Computed values

P substituting for Si at the coincidence interface of tetragonal MoSi2(110) with bilayer graphene, one solute in every 0.71 nm², 4:13 surface cells coincident, 13.9° twist, graphene lattice strained by 2.1% and 1.8% by r2SCAN+rVV10 (remark: the same calculation in r2SCAN missed its lab check; an idealized interface, with no sites tried inside the graphene) => solute-induced change in the work of separation per solute atom in the Rice-Wang model, solute on the MoSi2 side after fracture (negative = embrittling) 0.00 eV, change in ideal work of separation per unit area on solute segregation, solute remaining on the MoSi2 surface 0.00 J/m²
Co at the coincidence interface of Ir(111) with β-Si3N4(0001), one solute atom per 1.60 nm², matched at 25:3 surface cells, rotated by 30°, Si3N4 strained by 3.2% and 3.2% by DFT (PBEsol) (remark: the same calculation in r2SCAN missed its lab check; an idealized interface, with no sites tried inside the Si3N4; the fracture surfaces are metastable) => Rice-Wang embrittlement energy per solute atom, signed negative for embrittlers and positive for cohesion enhancers, solute ending up on the Ir fracture surface 0.14 eV
W in place of Al at the Σ = 3 (112) symmetric tilt grain boundary (tilt axis [1-10]) in L1_2 Al3Sc, one impurity atom per 1.64 nm² by RPBE (remark: not checked against measurements; the cut leaves faces that lie above the crystal's plain ones) => Δ(2γ_int) per solute atom in the Rice-Wang model, solute at its most stable site on either fracture surface (negative = embrittling) 0.41 eV
Si→C substitution at the coincident-site-lattice interface of C54 TiSi2(001) and TiN(111) with Ti termination, solute density one per 1.38 nm², 7:19 coincidence cell, 4.2° rotation, TiN strained by -3.1% and -3.6%, cell setting with a shortest and c longest by RPBE (remark: the same calculation in r2SCAN missed its lab check; an idealized interface, with no sites tried inside the TiN; the host has moments that may be an artifact; the interface was relaxed in a higher electronic state; the fracture surfaces are metastable; the conductor would break within itself first) => solute-induced change in the work of separation per solute atom in the Rice-Wang model, solute on the TiN side after fracture (negative = embrittling) -0.41 eV
B at the Σ13 (431)[-111] symmetric tilt grain boundary in bcc W, one solute atom per 1.02 nm² by DFT (PBEsol) (remark: only its sign in r2SCAN was checked against measurements) => free-surface minus interface segregation energy per solute atom (Rice-Wang, negative = embrittling), with the solute at its as-cleaved surface site 0.70 eV
Sn at the Ru/TiN coincidence phase boundary, (0001) plane of Ru against the N-terminated (111) plane of TiN, 1 solute per 1.01 nm², 16:13 surface unit cell match, twist angle 13.9°, TiN strain 0.3% and 0.3% by DFT (PBEsol) (remark: the same calculation in r2SCAN missed its lab check; an idealized interface, with no sites tried inside the TiN) => Rice-Wang embrittlement energy per solute atom, signed negative for embrittlers and positive for cohesion enhancers, solute ending up on the Ru fracture surface -2.04 eV
Pt-doped (10-11)[1-210] symmetric tilt GB in hcp Ru, one impurity atom per 0.66 nm² by DFT (PBEsol) (remark: only its sign in r2SCAN was checked against measurements) => Δ(2γ_int) per solute atom in the Rice-Wang model, solute at its most stable site on either fracture surface (negative = embrittling) -0.77 eV
Ti at the coincidence interface of Ru(0001) with β-Si3N4(0001), one solute atom per 1.58 nm², matched at 25:3 surface cells, rotated by 30°, Si3N4 strained by 2.6% and 2.6% by DFT (PBEsol) (remark: the same calculation in r2SCAN missed its lab check; an idealized interface, with no sites tried inside the Si3N4; the fracture surfaces are metastable; includes a transfer of charge that parted faces wouldn't have) => solute-induced change in the work of separation per solute atom in the Rice-Wang model, solute on the Si3N4 side after fracture (negative = embrittling) 1.18 eV
Mn atom replacing Mo at the coincident-lattice interface between tetragonal MoSi2(110) and the Si-terminated (111) face of 3C-SiC, 1 solute per 0.71 nm², 4:9 surface unit cell match, twist angle 0.1°, SiC strain -2% and -2.3% by RPBE (remark: the same calculation in r2SCAN missed its lab check; an idealized interface, with no sites tried inside the SiC) => solute-induced change in the work of separation per solute atom in the Rice-Wang model, solute on the MoSi2 side after fracture (negative = embrittling) 0.21 eV
Sn substituting for Al at the Σ3 (111)[1-10] symmetric tilt grain boundary in RuAl with the CsCl structure, one impurity atom per 0.62 nm² by RPBE (remark: not checked against measurements; the fracture surfaces are metastable) => Δ(2γ_int) per solute atom in the Rice-Wang model, solute at its most stable site on either fracture surface (negative = embrittling) -1.34 eV
interstitial B at the coincidence interface of NiAl(110) with N-terminated wurtzite AlN(000-1), 1 solute per 0.93 nm², 8:11 surface unit cell match, twist angle 12.4°, AlN strain 3.7% and -2.7% by DFT (PBEsol) (remark: the same calculation in r2SCAN missed its lab check; an idealized interface, with no sites tried inside the AlN; the fracture surfaces are metastable; the conductor would break within itself first) => solute-induced change in the work of separation per solute atom in the Rice-Wang model, solute on the NiAl side after fracture (negative = embrittling) -0.29 eV
Ni at the fcc Cu Σ7 (321)[-111] symmetric tilt GB, one impurity atom per 0.96 nm² by DFT (r2SCAN) (remark: only its sign was checked against measurements) => Δ(2γ_int) per solute atom in the Rice-Wang model, solute at its most stable site on either fracture surface (negative = embrittling) -0.01 eV, solute-induced change in work of separation, with the solute at its most stable site on either fracture surface 0.00 J/m²